Calculated properties

Formula	Space group	System	Method	Remark	Result
TaNb3Ni2Si4	Cm	-	BEEF-vdW	-	E_f -0.70 eV atom⁻¹
Ga2NbTa2	P4/mbm	-	mBEEF	-	electronic DOS in a window of about ±0.4 eV centered on the Fermi energy 0.365 states/eV per atom
AsCuSr	-	thin (11-20)-oriented layer, about 8 Å thick (on the ordered crystal's own axes), with P for the outermost As	HSE06	-	IP 3.38 eV
h-ditungsten trinitride	-	nanosheet, 1 layer	vdW-DF3-opt2	-	electronic DOS in a window of about ±0.2 eV centered on the Fermi energy 0.409 states/eV per atom
Ag2AuS4V	I-42m	neutral v_Au defect, 32-atom cell	r2SCAN	-	electronic DOS in a window of about ±0.4 eV centered on the Fermi energy 0.310 states/eV per atom
β-zinc diphosphide	-	B_P defect (site 4 of 4), 1 in 16	r2SCAN	-	substitution energy E_sub 2.49 eV
Ba2F6Mg(10-10) surface	P-3m1	9.9 Å film	HSE06	-	surface energy 0.59 J m⁻²
Rh3W(100) surface	I4/mmm	7.6 Å film	PBEsol	-	electronic DOS in a window of about ±0.2 eV centered on the Fermi energy 1.020 states/eV per atom
C6Ta3TiV2	P3m1	Si_C defect (site 2 of 6), 1 in 24	r2SCAN	doubtful: the cells may differ in a second way, such as a distortion that only some of them made, so their differences needn't come from the stated change	electronic DOS in a window of about ±0.4 eV centered on the Fermi energy 0.374 states/eV per atom
FeO2Pt	-	thin (11-20)-oriented layer, about 8 Å thick (on the ordered crystal's own axes)	vdW-DF2	-	electron work function 4.68 eV
Al3MoTi4	Cm	Pb_Al defect (next to 4 Al, 2 Mo and 6 Ti), 1 in 15	PBEsol	-	electronic DOS in a window of about ±0.4 eV centered on the Fermi energy 0.839 states/eV per atom
AgAuPd2V2	C2	-	r2SCAN	doubtful	magnetic moment 0.01 μ_B/atom
Cd4HgSSe3Te	Pm	-	Stillinger-Weber (force field)	-	Hill shear modulus 26.84 GPa; VRH-averaged elastic modulus E 68.64 GPa; highest zone-center phonon frequency of the computed cell 354.8 1/cm; Cd4HgS2Se3–Cd4HgTe2Se3 mixing energy (R3m endmembers as reference) 2.281 meV/atom; ν (Hill average) 0.279; longitudinal sound speed in the polycrystalline material 3.777 km s⁻¹
CaCdO2	P4/mmm	-	r2SCAN	-	atomic volume 14.5 Å3/atom
ordered Rb0.5K0.5LiSe	#99	neutral K on the Rb site, 48-atom cell	HSE12	-	computed widest DOS gap near the Fermi level EF 3.703 eV; computed energy gap between occupied and unoccupied states 3.703 eV
GaO5SrW	C2/c	substitutional vanadium on the W site, 1 in 4	HSE06	doubtful: it includes the strain energy of another functional's geometry	substitution energy E_sub -4.06 eV